Calculated properties

DFT-r2SCAN predicts that MgCo4Ga11 (space group P2/m) has a real part of the dielectric function at 633 nm of 14 and an imaginary part of the dielectric constant at a wavelength of 633 nm of 20. DFT-r2SCAN gives Ba6IrAgAu2 (space group R3) a Bader partial charge averaged over Ba sites of 1.03 e, a Bader partial charge averaged over Ir sites of -2.06 e, a Bader partial charge averaged over Ag sites of -1.21 e and a Bader partial charge averaged over Au sites of -1.45 e.